| crystal | symmetry | system | theory | remark | vertical optical transition energy for hole ionization at q = +3 [eV] |
|---|---|---|---|---|---|
| monoclinic HfO2 | P21/c | N on O's site next to interstitial H, on the O site with 3 Hf neighbours at a mean 2.08 Å, net spin 1 μB at charge +3 and 0 μB at charge +2, in a metastable form at charge +3 | HISS | it has rearranged away from the named sites; one charge is never the lowest (negative U); the pair isn't bound at some charges; the host also self-traps holes; such values missed their lab check | 2.58 |